Computed values

We ran rev-vdW-DF2 on Ru(CO)4 adsorbed on Ru/Si-terminated CsCl-type RuSi(110) (remark: this method missed its lab check on binding energies) and found that its harmonic free energy of adsorption at 10 Pa (200 °C) is -1.93 eV, its harmonic free energy of adsorption at 10 Pa (300 °C) is -1.64 eV and its harmonic free energy of adsorption at 10 Pa (400 °C) is -1.36 eV.

We ran optB88-vdW//rev-vdW-DF2 on HCl on Si-terminated NbSi$_2$(10-12) (remark: the same calculation in rev-vdW-DF2 missed its lab check on binding energies) and found that its harmonic free energy of adsorption at 10 Pa (200 °C) is 0.68 eV, its harmonic free energy of adsorption at 10 Pa (300 °C) is 0.87 eV and its harmonic free energy of adsorption at 10 Pa (400 °C) is 1.06 eV.

When adsorbed SiCl(CH$_3$)$_3$ on Ru(0001) is calculated with optB88-vdW//rev-vdW-DF2 (remark: the same calculation in rev-vdW-DF2 missed its lab check on binding energies), the harmonic free energy of adsorption at 10 Pa (200 °C) is 0.40 eV, the harmonic free energy of adsorption at 10 Pa (300 °C) is 0.63 eV and the harmonic free energy of adsorption at 10 Pa (400 °C) is 0.86 eV.

When adsorbed N$_2$O on Ni(111) is calculated with optB88-vdW//rev-vdW-DF2 (remark: the same calculation in rev-vdW-DF2 missed its lab check on binding energies), the harmonic free energy of adsorption at 10 Pa (200 °C) is 0.57 eV, the harmonic free energy of adsorption at 10 Pa (300 °C) is 0.82 eV and the harmonic free energy of adsorption at 10 Pa (400 °C) is 1.07 eV.

We ran rev-vdW-DF2 on SiI3N(CH3)2 adsorbed on Si-terminated Mo3Si(110) (remark: this method missed its lab check on binding energies; an adsorbate has partly split) and found that its harmonic free energy of adsorption at 10 Pa (200 °C) is -0.02 eV, its harmonic free energy of adsorption at 10 Pa (300 °C) is 0.29 eV and its harmonic free energy of adsorption at 10 Pa (400 °C) is 0.60 eV.

When adsorbed HCOOH on Cu(111) is calculated with r2SCAN+rVV10//rev-vdW-DF2 (remark: the same calculation in rev-vdW-DF2 missed its lab check on binding energies), the harmonic free energy of adsorption at 10 Pa (200 °C) is 0.54 eV, the harmonic free energy of adsorption at 10 Pa (300 °C) is 0.77 eV and the harmonic free energy of adsorption at 10 Pa (400 °C) is 1.00 eV.

We ran RPBE//rev-vdW-DF2 on O2 adsorbed on Ni-terminated δ-Ni2Si(100) (axes b < a < c) (remark: the same calculation in rev-vdW-DF2 missed its lab check on binding energies; some starts fell apart, so it may be short-lived) and found that its harmonic free energy of adsorption at 10 Pa (200 °C) is 0.03 eV, its harmonic free energy of adsorption at 10 Pa (300 °C) is 0.27 eV and its harmonic free energy of adsorption at 10 Pa (400 °C) is 0.51 eV.

We ran r2SCAN+rVV10//rev-vdW-DF2 on Al(CH3)2Cl adsorbed on Al-terminated θ-CuAl2(001) (remark: the same calculation in rev-vdW-DF2 missed its lab check on binding energies) and found that its harmonic free energy of adsorption at 10 Pa (200 °C) is -0.14 eV, its harmonic free energy of adsorption at 10 Pa (300 °C) is 0.12 eV and its harmonic free energy of adsorption at 10 Pa (400 °C) is 0.38 eV.

We ran r2SCAN+rVV10//rev-vdW-DF2 on adsorbed SiBr(CH$_3$)$_3$ on Mo(110) (remark: the same calculation in rev-vdW-DF2 missed its lab check on binding energies) and found that its harmonic free energy of adsorption at 10 Pa (200 °C) is 0.26 eV, its harmonic free energy of adsorption at 10 Pa (300 °C) is 0.50 eV and its harmonic free energy of adsorption at 10 Pa (400 °C) is 0.74 eV.

When adsorbed Co(CO)$_4$ on Co(0001) is calculated with optB88-vdW//rev-vdW-DF2 (remark: the same calculation in rev-vdW-DF2 missed its lab check on binding energies; a ligand is bound by another atom than usual), the harmonic free energy of adsorption at 10 Pa (200 °C) is -1.86 eV, the harmonic free energy of adsorption at 10 Pa (300 °C) is -1.53 eV and the harmonic free energy of adsorption at 10 Pa (400 °C) is -1.21 eV.

When surface-bound Al(2,4-pentanedionate)I2 on CoAl (110), Al/Co-terminated (acac: acetylacetonate) is calculated with optB88-vdW//rev-vdW-DF2 (remark: the same calculation in rev-vdW-DF2 missed its lab check on binding energies; an adsorbate has partly split; some starts fell apart, so it may be short-lived), the harmonic free energy of adsorption at 10 Pa (200 °C) is -1.80 eV, the harmonic free energy of adsorption at 10 Pa (300 °C) is -1.51 eV and the harmonic free energy of adsorption at 10 Pa (400 °C) is -1.23 eV.

When CH2CO adsorbed on Ir(111) is calculated with rev-vdW-DF2 (remark: this method missed its lab check on binding energies), the harmonic free energy of adsorption at 10 Pa (200 °C) is -0.44 eV, the harmonic free energy of adsorption at 10 Pa (300 °C) is -0.16 eV and the harmonic free energy of adsorption at 10 Pa (400 °C) is 0.12 eV.